The (11-20) surface of Ca2LaAg2Ge2 [R-3m] (4.6 Å film) was studied in r2SCAN, where its avg. NN distance r$_{NN}$ equals 2.800 angstrom, its slab thickness between the outermost nuclei equals 3.211 angstrom and its minimum nearest-neighbour distance equals 2.630 angstrom.
monoclinic CuIn$_2$Se$_3$Cl [Cm] was studied in SevenNet-l3i5 (machine-learned potential), where its atomic volume equals 29 Å3/atom.
Within HSE12+SOC, the (110) face of orthorhombic Hf$_2$Zn$_2$Ga [Cmmm] (d$_{slab}$ = 12.0 Å) (remark: doubtful: it includes the strain energy of another functional's geometry) is found to have a specific surface energy of 2.1 J/m^2.
Within r2SCAN+D3(BJ)+SOC, the (11$\bar{2}$0) face of rhombohedral Mo$_2$Ru$_4$CuAl [R$\bar{3}$m] (d$_{slab}$ = 6.4 Å) is found to have a density of states within about 0.2 eV of the Fermi energy of 0.782 states/eV per atom.
The (11$\bar{2}$0) face of rhombohedral Ga$_4$BAs$_4$Sb [R3m] (d$_{slab}$ = 7.9 Å) was studied in HSE06, where its computed band gap equals 1.4 eV.
Within PBEsol+DMFT, the Cr$_\text{Zr}$ defect in tetragonal Zr$_2$Si [I4/mcm] (25% Cr-doped) is found to have a largest paramagnetic-state d-shell local moment at long times of 2.737 μ_B and a largest equal-time local magnetic moment of any d shell of 3.287 μ_B.
Within vdW-DF-cx, the Re$_\text{Si}$ defect in zincblende SiGe (1/27 substitution) (remark: doubtful) is found to have a total spin moment m$_s$ of the cell of 0.242 μ_B and a maximum spin magnetic moment on a single atom of 0.163 μ_B.
As measured, bulk AgI (wurtzite, P63mc) has a band gap of 2.8 eV (300 K). Within HISS, an ultrathin sheet of 4H-AgI (1-layer-thick film) is found to have a computed minimum vertical band gap of 3.553 eV and a directionally averaged hole effective mass (harmonic mean) of 0.531 m_0.